DFT results

r2SCAN with HSE06 band edges predicts that Ga on top of ZnS (001) (remark: this method failed a lab check: a barrier's change between two contacts on one III–V crystal; this method failed a lab check: a barrier's change between two nitrides or other such compounds on Si or Ge) has an electron barrier of 1.12 eV and a hole barrier of 2.24 eV.
r2SCAN+rVV10 gives the Cmcm ScGe2 (001)/P-62m Pt2Ge (11-21) interface a work of separation of 2.91 J/m², a shortest distance across of 2.41 Å and a contact potential of -1.03 eV.
r2SCAN with HSE06 band edges gives YSi on top of SiGe (110) an electron barrier of 0.707 eV and a hole barrier of 0.327 eV.
r2SCAN+rVV10 predicts that the Fm-3m MgO (100)/Pbcn Rh2S3 (001) interface, coincidence cell 2 has a work of separation of 0.424 J/m², a shortest distance across of 2.55 Å and an interface dipole of -0.665 eV.
r2SCAN+rVV10 with HSE06 band edges gives the Pnma BaCu2Se2 (101)/R-3m Sb2Te3 (0001) heterointerface a valence offset (film less substrate) of -0.0177 eV and a conduction offset (film less substrate) of 1.46 eV.
r2SCAN+rVV10 predicts that the P63/mmc Ti (10-10)/Fm-3m MgO (100) interface has a shortest distance across of 2.09 Å and an interface dipole of 2.05 eV.
r2SCAN+rVV10 with HSE06 band edges gives the Pbcm CaNb2O4 (010)/Cmcm Ta3N5 (001) heterointerface a valence offset (film less substrate) of 1.80 eV and a conduction offset (film less substrate) of 1.65 eV.
r2SCAN+rVV10 with HSE06 band edges predicts that the I4/mmm Rb2HgO2 (001)/Pm-3m SrTiO3 (100) heterointerface, coincidence cell 4 has a valence offset (film less substrate) of 2.49 eV and a conduction offset (film less substrate) of 2.55 eV.
r2SCAN+rVV10 predicts that the P6/mmm LaZn5 (10-10)/Fm-3m GdSb (100) interface has a work of separation of 1.28 J/m², a shortest distance across of 2.85 Å and a contact potential of -1.01 eV.
r2SCAN+rVV10 gives the P63/mmc Dy (0001)/F-43m GaAs (110) interface, coincidence cell 2 (remark: this method failed a lab check: work of separation) a work of separation of 2.48 J/m².
r2SCAN+rVV10 predicts that the P-4m2 InGaP2 (112) [zincblende (110)]/P-43m Cu3TaS4 (110) interface has a work of separation of 0.950 J/m², a shortest distance across of 2.18 Å and an interface dipole of 0.271 eV.
r2SCAN+rVV10 with HSE06 band edges predicts that Fm-3m Au (100) on top of P21/c Ag2SiS3 (001) (remark: this method failed a lab check: a barrier's change between two metals on one substrate) has an electron barrier of 1.19 eV and a hole barrier of 1.32 eV.
r2SCAN+rVV10 gives Sn (100)/MoN (10−11) a work of separation of 2.10 J/m², a work of adhesion (at most twice the metal's surface energy) of 1.19 J/m², a contact angle of 0 degrees and a spacing of 2.18 Å.
r2SCAN+rVV10 gives the Pm-3m ScAl3 (100)/R-3m CuAlO2 (01-12) interface (remark: this method failed a lab check: work of separation) a work of separation of 1.60 J/m².
r2SCAN+rVV10 predicts that the Fm-3m Ni (111)/Im-3m Mo (111) interface has a work of separation of 4.71 J/m², a shortest distance across of 2.53 Å and a contact potential of 0.744 eV.
r2SCAN+rVV10 with HSE06 band edges predicts that Fm-3m Na2S(111) on Fd-3m Ge(111) has a valence offset (film less substrate) of -2.76 eV and a conduction offset (film less substrate) of 0.159 eV.